Calculated properties

scandium trialuminide in Pm-3m, no. 221, random distribution of Rh on the Al sublattice, c = 12.0/100 per lattice site, or 16% relative to Al sites only, static ions, directional average / r2SCAN + Kubo-Greenwood on PBEsol geometries / residual resistivity 118 μΩ cm / residual resistivity per defect concentration 9.8 μΩ cm per % of sites
tantalum in Im-3m, no. 229, random distribution of Zr on the Ta sublattice, N_defects/N_sites = 12.0/100, static ions, directional average / LDA + Kubo-Greenwood on PBEsol geometries (remark: spin-orbit coupling, which is left out, would probably raise it) / residual resistivity 9.9 μΩ cm / residual resistivity per defect concentration 0.83 μΩ cm per % of sites
NiAl in Pm-3m, randomly placed Ge atoms on Al sites, 6.1 per 100 lattice sites, or 12% of the Al sites, atoms at rest, averaged over directions / r2SCAN + Kubo-Greenwood on PBEsol geometries / residual resistivity 3.5 μΩ cm / residual resistivity per defect concentration 0.57 μΩ cm per % of sites